{"formula": "K4NaAlS4", "sg": "I222", "xc": "HSE06", "formation energy [eV/atom]": -1.33}
{"formula": "Cs2LiCrCl6", "sg": "Fm-3m", "xc": "LDA", "depth of absorption at 30.4 nm by TDDFT [nm]": 144.8, "depth of absorption at 58.4 nm by TDDFT [nm]": 8.9, "reflectance at 30.4 nm by TDDFT [%]": 0.40, "reflectance at 58.4 nm by TDDFT [%]": 14.6, "depth of absorption at 30.4 nm over that at 58.4 nm": 16.3}
{"formula": "PbO", "sg": "P63/mmc", "xc": "HSE06 with spin-orbit coupling", "band gap by HSE06 with spin-orbit coupling [eV]": 0.00, "inversion energy by HSE06 (negative if inverted) [eV]": -0.43, "topological band gap by HSE06 [eV]": 0.00}
{"formula": "PbBrF", "sg": "P4/nmm", "xc": "HSE06", "calculated band gap [eV]": 3.56}